DFT results

Calculations on LaLuO3 (space group P-6m2) with r2SCAN+D3(BJ) yield a one-third of the trace of the high-frequency dielectric tensor of 3.446, an isotropically averaged refractive index n(λ → ∞) of 1.856 and a birefringence (ne − no) of 0.242.

With r2SCAN+D4, we obtain for Au2Cs4PAs (space group Amm2, #38) (remark: doubtful) a one-third of the trace of the high-frequency dielectric tensor of 6.308 and an isotropically averaged refractive index n(λ → ∞) of 2.511.

With GGA-PBEsol, we obtain for SnCs2Sb2 (space group Ibam, #72) (remark: doubtful) a one-third of the trace of the high-frequency dielectric tensor of 7.679 and an isotropically averaged refractive index n(λ → ∞) of 2.771.

With GGA-PBEsol, we obtain for Mg4STe3 (space group Pmn21) a one-third of the trace of the high-frequency dielectric tensor of 5.377 and an isotropically averaged refractive index n(λ → ∞) of 2.319.